Simulation summary

compound; space group; case; method; remark; result; expt.
siderite (FeCO3); R-3c; spins alternating (10-10) planes; rVV10; -; highest spin moment of any atom 3.302 μB; FeCO3 (calcite type, R-3c): ordered moment 5 μB (for Fe, neutron diffraction)
Bi1 Cu3 In1 Ni3; Pm; -; SevenNet-l3i5 (machine-learned potential); doubtful: it relaxed to a cell whose proportions differ from the given one's by over 8%; "G_VRH 24.65 GPa; Young's modulus (Voigt–Reuss–Hill average) 68.79 GPa"; -
cubic GeS; Fm-3m; -; DFT-r2SCAN; doubtful: it includes the strain energy of another functional's geometry; ΔE relative to Pnma 99.67 meV/atom; -
L12 Pd3Au; -; -; DFT-r2SCAN; -; volume 16 A^3/atom; -